Calculated properties

a-InGaO (In:Ga = 2:1), Ga atom (bonded to 5 O at 1.84 to 2.06 Å), quenched, defect-free, sample ID 6 | DFT-r2SCAN (remark: such values missed their lab check; a learned potential made the glass) | quadrupole coupling C_Q of ⁷¹Ga: 13.5 MHz | field-gradient asymmetry η: 0.42
β-ZrF4(100), ligand transfer F* + SiHCl(CH3)2 → H* + SiFCl(CH3)2, which hands H to a top Zr atom (originally bonded to 6 F), 1.54 nm² cell | r²SCAN+rVV10 | zero-point correction to the activation barrier (from the adsorbed state): 0.01 eV | zero-point correction to the transition-state energy (relative to the separated reactants): 0.05 eV | zero-point correction to the adsorption energy before reaction: 0.04 eV | zero-point correction to the reaction energy (from the separated reactants to the separated products): -0.03 eV
Zr diffusion along the Σ3 (112)[1-10] symmetric tilt grain boundary in bcc Mo | DFT-r2SCAN (remark: this method missed its lab check) | activation energy including any defect formation (along [1-10]): 3.99 eV | activation energy including any defect formation (along [11-1]): 4.05 eV | activation energy in the easiest direction minus the bulk's: -0.35 eV | activation energy in the easiest direction minus the bulk's, plus the segregation energy: -0.41 eV
Au diffusion along the coincidence interface of Rh(111) with O-terminated α-quartz SiO2(0001), commensurate 13:4 interface supercell, rotated 13.9°, SiO2 strained -1.5%/-1.5% | RPBE (remark: the same calculation in r2SCAN missed its lab check; an idealized interface) | activation energy including any defect formation (along [-101]): 2.43 eV | activation energy including any defect formation (along [1-21]): 2.43 eV | activation energy in the easiest direction minus the bulk's: -0.77 eV | activation energy in the easiest direction minus the bulk's, plus the segregation energy: -1.61 eV
breaking of the W-O bond in a cluster model of WO3, WO2(OH)-OWO2OH, on reaction with HF in the aqueous phase, 1 extra explicit water, etchant concentration 1 mol dm⁻³, route on which the metal binds the new group first | PBE0-D3(BJ)/SMD//B3LYP-D4 (remark: this method missed its lab check; includes the metal's uptake of water; the metal may hold too few waters; forms with a further bridge, which can be much lower, were left out) | Gibbs energy of the reactant complex relative to the separated reactants (25 °C): 8.4 kJ/mol | Gibbs energy of the first transition state relative to the separated reactants (W-F forms and H transfer, 25 °C): 25.9 kJ/mol | Gibbs energy of the intermediate relative to the separated reactants (with the bond whole and a new group other than water on the metal, 25 °C): -25.3 kJ/mol | Gibbs energy of the product complex relative to the separated reactants (25 °C): 6.0 kJ/mol
first TS in the Ge-O bond-breaking reaction of HF2⁻(aq) with the GeO2 model cluster Ge(OH)3-OGe(OH)3, no further explicit waters, etchant at 1 mol/L, associative path; at this point: Ge-F forms | ωB97M-V/SMD//B3LYP-D4 | Ge-O Wiberg bond order (bond to the leaving group): 0.71 | intrinsic atomic orbital charge on the central Ge: 1.75 e | intrinsic atomic orbital charge on the leaving O: -0.94 e | Ge-F Wiberg bond order (forming bond): 0.20
gaseous VMe2, name: dimethylvanadium | binary-encounter-Bethe (BEB) theory on G0W0 levels//ωB97X-D3(BJ) (remark: not checked against measurements) | total electron-impact ionization cross section at 8 eV: 0.00859 Å² | total electron-impact ionization cross section at 10 eV: 0.441 Å² | total electron-impact ionization cross section at 12 eV: 1.22 Å² | total electron-impact ionization cross section at 15 eV: 2.78 Å² | total electron-impact ionization cross section at 20 eV: 5.43 Å² | total electron-impact ionization cross section at 30 eV: 8.87 Å²
OsSi (Pm-3m), free-standing 1.52 nm diameter [100] nanowire, 42 atoms per repeat, as Os21Si21 | DFT-r2SCAN | share of the bulk's bonds lost in the ideal cut (bonds of up to 3.05 Å): 17 % | share of undercoordinated atoms in the ideal cut: 57 %
amorphous Ga-Zn oxide (Ga:Zn = 5:1), O atom (bonded to 4 Ga; 3.43 Å from the defect) at interstitial H (charge +1; as a hydroxyl; nearest metals Ga at 2.3 Å, Ga at 2.8 Å, Ga at 2.9 Å, Zn at 2.9 Å and Ga at 3.1 Å) | LAK on r²SCAN geometries (remark: such values missed their lab check; a learned potential made the glass) | quadrupole coupling C_Q of ¹⁷O: 3.61 MHz
interstitial oxygen close to the interface of o-HfO2(100) with amorphous SiO2, 0.1 Å into the orthorhombic HfO2 from interface 1, bonded to 1 Hf + 1 O at charge +1, bonded to 1 Hf + 1 Si at charge -2 | DFT-HSE06 (remark: one site in one model; a metastable level; this method missed its lab check; includes rebonding) | vertical level above valence band of orthorhombic HfO2 (charge -1 to -2): 3.93 eV | relaxation energy after the vertical transition (charge -1 to -2): 2.40 eV | mass-weighted displacement ΔQ between the charge states (-1/-2): 6.1 amu^½ Å
S-adsorbed Si(100) (θ = 3.4 S/nm², clean starting surface: p(2×2), buckled dimers), removal of one surface atom as Si(g), A = 1.18 nm² per surface cell | RPBE//r²SCAN+rVV10 (remark: not checked against measurements; a rebuilt layer, which a real surface needn't reach; an upper bound) | removal energy (at the easiest site found, with any ligands taken from the surface): 5.53 eV
W thermal ALD process W(C6H6)2/O2/H2 on W(110), doses: 10 Pa for 2 s then 100 Pa for 10 s then 100 Pa for 10 s, with 5 s purges | a mean-field microkinetic model on optB88-vdW//rev-vdW-DF2 (worse than guessing on published processes) (remark: this model missed its lab check; the model has no sink for the precursor's carbon, so any that stays limits growth; no sign that the precursor is stable; saturation is unsure, as dense layers rebuild the surface) | highest temperature of the ALD window (scanned from 50 to 400 °C): 400 °C
oxidative addition Rh(CH2CHCH2)(CO)2(g) + CH3OH(g) → RhH(CH2CHCH2)(CH3O)(CO)2(g) | transition-state theory with Eckart tunneling on r²SCAN-D4//ωB97X-D3(BJ) (remark: the same calculation in ωB97M-V missed its lab check on rates; may be far slower at low pressure) | log10 of the rate constant in cm³ molecule⁻¹ s⁻¹ (100 °C, high-pressure limit): -33.6 | log10 of the rate constant in cm³ molecule⁻¹ s⁻¹ (200 °C, high-pressure limit): -29.7 | log10 of the rate constant in cm³ molecule⁻¹ s⁻¹ (300 °C, high-pressure limit): -27.0 | log10 of the rate constant in cm³ molecule⁻¹ s⁻¹ (400 °C, high-pressure limit): -25.1
amorphous In-Zn oxide (In:Zn = 1:3), O atom (bonded to 2 In and 2 Zn; 3.53 Å from the defect) at interstitial H (charge +1; as a hydroxyl; nearest metals Zn at 2.3 Å, In at 2.5 Å, In at 2.5 Å, In at 2.7 Å and In at 2.8 Å) | HSE06 on r²SCAN geometries (remark: such values missed their lab check; a learned potential made the glass) | quadrupole coupling C_Q of ¹⁷O: -2.89 MHz
rutile TiO2 (P42/mnm), Ga on Ti's site next to a vacancy of O, charge 0, spin 1/2, about C1 symmetry, nucleus: Ti with 6 O at 2.00 to 2.02 Å, with the most spin | DFT-HSE06 (remark: hardly checked against measurements for such a metal; the defect's images may have set the spin's place; the orbital term is left out, and may be large) | axial ⁴⁷Ti hyperfine coupling b (A∥ = a + 2b): 12.4 MHz
N_Si associated with H near the interface between SiO2 and Si(001), model 2, distance from interface 1 into the Si: 8.3 Å | HISS (remark: one site in one model; not checked against measurements) | binding energy (positive if bound) relative to a free H atom (charge +1 before and after): 2.31 eV